Computed values

transition-state theory on rev-vdW-DF2//r²SCAN+rVV10 run on pristine TiN(100), reaction Ru(EtCp)2 → C14H17Ru* + H* (by C-H scission, on the surface's metal atoms; Ru(EtCp)2 = bis(ethylcyclopentadienyl)ruthenium) at a full inhibitor layer of benzaldehyde (bound by benzaldehyde → benzaldehyde*; 2.2 per nm²), less one molecule per cell,, 1.78 nm² periodic slab, gas held at 10 Pa (remark: not checked against measurements; a higher saddle may lie on the way; assumes that the H is carried off; its electronic state is in doubt; no saddle was found; other bonds change too; the products lie above the transition state; with estimated vibrations) finished: log10 of the net turnover frequency in s⁻¹ at 150 °C, neglecting competing reactions = 2.7, log10 of the net turnover frequency in s⁻¹ at 250 °C, neglecting competing reactions = 2.7, log10 of the net turnover frequency in s⁻¹ at 350 °C, neglecting competing reactions = 2.2
transition-state theory on optB88-vdW//r²SCAN+rVV10 run on amorphous Si3N4 surface with 4.3 NH2 nm⁻² and 4.3 NH nm⁻², reaction Ir(MeCp)(chd) → Ir(MeCp)* + chd (Ir(MeCp)(chd) = (1,3-cyclohexadiene)(methylcyclopentadienyl)iridium), 1.16 nm² periodic slab, gas held at 10 Pa (remark: r2SCAN+rVV10 missed its lab check on sticking probabilities; a higher saddle may lie on the way; a lower path may exist; its edge-sharing tetrahedra may be unusually reactive; one patch of a glass that a learned potential made; the saddle covers only part of the step; the slab has a lower form; with estimated vibrations) finished: log10 of the net turnover frequency in s⁻¹ at 150 °C, neglecting competing reactions = -24.4, log10 of the net turnover frequency in s⁻¹ at 250 °C, neglecting competing reactions = -20.2, log10 of the net turnover frequency in s⁻¹ at 350 °C, neglecting competing reactions = -17.3, log10 of the net turnover frequency in s⁻¹ at 450 °C, neglecting competing reactions = -15.2
transition-state theory on HSE06-D3(BJ)//r²SCAN+rVV10 run on amorphous MoO3 with 4.1 OH/nm² (model of the native oxide on Mo), reaction Ru(EtCp)2 → C14H17Ru* + H* (by C-H scission; Ru(EtCp)2 = bis(ethylcyclopentadienyl)ruthenium) at a full inhibitor layer of butanethiol (bound by BuSH + OH* → C4H9S* + H2O; 4.1 per nm²), 1.46 nm² periodic slab, gas held at 10 Pa (remark: not checked against measurements; a higher saddle may lie on the way; a surface atom is drawn up, over an unknown barrier; from a constrained structure, not a true saddle; its electronic state is in doubt; one patch of a glass that a learned potential made; the product can fall back, so it assumes a further step that takes 1 s; with estimated vibrations) finished: log10 of the net turnover frequency in s⁻¹ at 150 °C, neglecting competing reactions = -19.4, log10 of the net turnover frequency in s⁻¹ at 250 °C, neglecting competing reactions = -18.4, log10 of the net turnover frequency in s⁻¹ at 350 °C, neglecting competing reactions = -17.6
transition-state theory on rev-vdW-DF2//r²SCAN+rVV10 run on pristine W(110), reaction [C6H6N]* + WOCl4 → Cl* + [C6H6N]WOCl3* at a full inhibitor layer of aniline (bound by aniline → C6H6N* + ½ H2; 2.7 per nm²), 1.48 nm² periodic slab, gas held at 10 Pa (remark: not checked against measurements; each molecule is taken to wait as the bound ion; the adsorbed precursor is ionized, so this holds only at about one per cell; the product can fall back, so it assumes a further step that takes 1 s; with estimated vibrations) finished: log10 of the net turnover frequency in s⁻¹ at 250 °C, neglecting competing reactions = -4.6, log10 of the net turnover frequency in s⁻¹ at 400 °C, neglecting competing reactions = -5.3, log10 of the net turnover frequency in s⁻¹ at 550 °C, neglecting competing reactions = -6.8